Calculations on Co migration by the vacancy mechanism in NiSi in Pnma (on Si's site, paired with a vacancy of Si, axes b < a < c, rich limits set by the pure elements or spontaneous vacancies, ignoring other compounds) with optB86b-vdW on r²SCAN geometries (remark: the same calculation in r2SCAN missed its lab check; an upper bound; diffusion in real samples may be far faster) yield an activation energy of diffusion with equilibrium vacancies, Ni-rich of 1.61 eV and an activation energy of diffusion with equilibrium vacancies, Si-rich of 2.59 eV.

Calculations on brittle cleavage on a (111) plane containing an interstitial hydrogen layer in silicon in No. 227 (1 H per 4 primitive in-plane unit cells (planar density 1.95 × 10¹⁴ cm⁻²), electrically neutral cell, fracture plane between layers initially 2.36 Å apart) with DFT (r2SCAN) (remark: may be of another magnetic state) yield a cleavage stress σ at an opening of 0.25 Å (unrelaxed) of 14.3 GPa, a cleavage stress σ at an opening of 0.45 Å (unrelaxed) of 17.2 GPa, a cleavage stress σ at an opening of 0.55 Å (unrelaxed) of 17.5 GPa, a cleavage stress σ at an opening of 0.65 Å (unrelaxed) of 17.3 GPa, a cleavage stress σ at an opening of 0.9 Å (unrelaxed) of 15.6 GPa and a cleavage stress σ at an opening of 1.4 Å (unrelaxed) of 10.7 GPa.

Calculations on Al vacancy migration along the Σ3 [1-10](112) symmetric tilt GB of IrAl (CsCl structure) with DFT-PBEsol (remark: not checked against measurements) yield a migration barrier E_m, [1-10] direction of 2.03 eV, a migration barrier E_m, [11-1] direction of 2.70 eV, a lowest activation energy for migration along the boundary minus that in the bulk of -0.42 eV and a migration barrier in the easiest direction minus the bulk's, plus the segregation energy of -0.07 eV.

Calculations on the Kr–Os pair (neutral atoms, isolated) (lowest-energy electronic solution found, interaction potential in units of the bare nucleus–nucleus Coulomb energy) with scalar-relativistic r²SCAN (remark: not checked against measurements; lacks spin-orbit coupling, which matters here) yield a screening function at an interatomic distance of 1.1 Å of 0.00398, a screening function at an interatomic distance of 1.2 Å of 0.00279, a screening function at an interatomic distance of 1.3 Å of 0.00196, a screening function at an interatomic distance of 1.4 Å of 0.00138, a screening function at an interatomic distance of 1.5 Å of 0.000970 and a screening function at an interatomic distance of 1.6 Å of 0.000685.

Calculations on a Si dangling orbital (•Si≡Ge2Si) in the near-interface region of HfO2/SiO2 on (001)-oriented Si0.75Ge0.25 strained to the Si lattice (0.6 Å into the Si0.75Ge0.25 from interface 4, the lower (001) face of Si0.75Ge0.25 against SiO2, total charge 0, reaction: Si-H + NH3 → Si-NH2 + H2) with HISS (remark: one path at one site in one model; the bonds that change differ from those named; an end point may not be fully relaxed; more than one step, with one saddle converged; not checked against measurements) yield a transition-state energy relative to the isolated neutral passivated site and gas-phase NH3 of 2.14 eV.

Calculations on the etch step (*O)3SiF + CF4(g) → (*O)2SiF2 + *OCF3 (CF4 breaking the Si-O back bond) on a-SiO2 with 4.1 surface OH sites per nm² (site: Si, initial bonds: F 1.56 Å, O 1.61 Å, O 1.62 Å, O 1.63 Å, bond broken: 1.63 Å, cell area: 1.45 nm²) with HSE06-D3(BJ)//r²SCAN+rVV10 (remark: one patch of a glass that a learned potential made; one site of one small amorphous model; the surface is metastable, as it has a lower form) yield a theoretical E_g of the thin slab before reaction, surface states included of 7.29 eV, a HOMO level of the slab before the etch step (E_vac = 0) of -9.00 eV, a lowest unoccupied orbital energy of the initial slab on the absolute vacuum scale of -1.71 eV, a theoretical energy gap E_g of the thin slab with its surface states at the transition state of 3.15 eV and a theoretical E_g of the thin slab with adsorbed products, surface states included of 7.35 eV.

With r²SCAN-D4//ωB97X-D3(BJ), we obtain for the gas-phase ion-pair formation e⁻ + HfF4(py) → HfF4⁻ + pyridine⁺ + e⁻ (py: pyridine) (remark: not checked against measurements) a thermochemical threshold at 0 K of 9.50 eV.

Calculations on an O atom (bonded to 2 In and 2 Ga; 3.32 Å from the defect) at an O vacancy holding two H (charge 0; as two H on metals; the missing O was bonded to 3 In and 1 Ga; nearest metals Ga at 1.9 Å, In at 2.2 Å, In at 2.3 Å, In at 2.5 Å and In at 3.4 Å) in a-In-Ga-O (cation ratio In:Ga = 2:1) with HSE06 on r²SCAN geometries (remark: such values missed their lab check; a learned potential made the glass) yield a ¹⁷O quadrupole coupling C_Q (eQV_zz/h) of 3.68 MHz.

Calculations on gaseous CoCl(CO)2 (name: dicarbonylchlorocobalt) with r²SCAN-D4//ωB97X-D3(BJ) (remark: not checked against measurements) yield a vertical ionisation energy (VIE) of 9.21 eV, an AIE of 9.08 eV, an electron affinity (vertical) of 1.68 eV, an EA_ad of 2.21 eV and a negative-ion vertical detachment energy of 2.30 eV.

Calculations on the reaction Ta(N(CH3)2)* → Ta(CH3NCH2)* + H* on Si-terminated TaSi2(10-12) with optB88-vdW//rev-vdW-DF2 (remark: this method puts whole depositions too far uphill) yield a reaction energy at infinite separation of the adsorbed species of 0.15 eV.

Calculations on a surface N atom (bonded to 3 Al, and to Hf of the adsorbate; level with the adsorbate-free surface's top heavy atom) beside the adsorbed product of the step Hf(NMe2)4 → Hf(NMe2)3* + NMe2* on clean AlN(10-10) slab (at a coverage of 1.08/nm²) with r²SCAN on r²SCAN+rVV10 geometries (remark: the product may have lower forms) yield an initial-state Bader charge of N (no core hole) of -2.19 e and a final-state partial charge on N from Bader analysis, including the charge of the core hole of -1.66 e.

With DFT (r2SCAN), we obtain for the Co_N defect in hafnium nitride in No. 225 (remark: not checked against measurements) an E_sol(Co) vs. bulk Co and N2 of 5.25 eV.

With r²SCAN+rVV10, we obtain for a top Zn atom (originally bonded to 4 F and 1 O) carrying 1 NMe2 (the surface has 1 F fewer) on fluorinated wurtzite ZnO (10-10) surface with an F coverage of 11.9 nm⁻² (A = 1.34 nm² per surface cell) (remark: the surface is metastable, as it has a lower form) a Bader charge of the Zn atom of 1.28 e, an overall QTAIM (Bader) charge of the ligands of -0.41 e, a displacement of the Zn atom toward the vacuum of -0.16 Å, a shortest surface bond of the Zn atom of 1.89 Å and a number of surface atoms still bonded to the Zn atom of 3.

With rev-vdW-DF2, we obtain for CH3OH adsorbed on the Ru (0001) facet (remark: this method missed its lab check on binding energies) a harmonic Gibbs free energy of adsorption at 10 Pa and 200 °C of 0.42 eV, a harmonic Gibbs free energy of adsorption at 10 Pa and 300 °C of 0.65 eV and a harmonic Gibbs free energy of adsorption at 10 Pa and 400 °C of 0.88 eV.

Calculations on a free-standing (110) slab of tetragonal (P42/nmc) HfO2 with 6 cation layers (hkl in the 3.6 × 3.6 × 5.2 Å cell setting, O → 2 Cl substitution at a coverage of 1 per 26 Å² on each surface) with LDA on r²SCAN+rVV10 geometries (remark: not checked against measurements; the film left that phase as it relaxed, and what it became depends on the search) yield a slab excess energy over the bulk crystal and isolated HCl and H2O at 0 K, divided by the combined area of both faces of 0.766 J/m², an E_rel w.r.t. bulk monoclinic P21/c, HCl(g) and H2O(g) at 0 K of 321.7 meV per cation and an unsigned vacuum potential jump ΔV_vac between opposite faces of 0.00 eV.

With r²SCAN on PBEsol geometries, we obtain for Mn on Rh's site at the 1/2⟨110⟩ edge dislocation in Rh in Fm-3m (Burgers vector 1/2⟨110⟩, line along ⟨112⟩, glide plane (111), one defect per 9.3 Å of line) (remark: this method missed its lab check in other metals) a dislocation binding energy E_b (E_b > 0 means attraction) of 0.14 eV.